Calculated properties

When a Mo atom (in Cl2Mo; bonded to 2 Cl, and to 4 Co of the surface) of the adsorbed product of the step MoCl3* → MoCl2* + Cl* (earlier: MoCl5 dissociates at its bond to Cl, then the fragment gives Cl to the face) on clean (0001) surface of cobalt (areal coverage of 1.19 per square nanometer) is calculated with r2SCAN ΔSCF on r2SCAN+rVV10 geometries (remark: not checked against measurements; the product may have lower forms; about the mean of a spin-split line; less sure for a transition metal in a compound), the initial-state part of the Mo 3d5/2 shift (relative to Mo bonded to 6 C in gaseous hexacarbonylmolybdenum, after adding the adsorbate-free surface's work function) is 1.60 eV.